Simulation summary

Ru-Mo-Al compound Ru3Mo3Al2 (R32, #155) / rev-vdW-DF2 / ΔHf -0.15 eV/atom
PtTeSe (Pmn2_1, #31) / SG4 / DOS near EF (about ±0.2 eV) 0.579 states/eV per atom
Ti-Nb compound TiNb4 (C2/m, #12) / r2SCAN+SOC / DOS near EF (about ±0.2 eV) 1.379 states/eV per atom
Mg3Cu4Al (P4/mmm) / r2SCAN+D3(BJ)-ATM+SOC / V/N 14.3 Å³/atom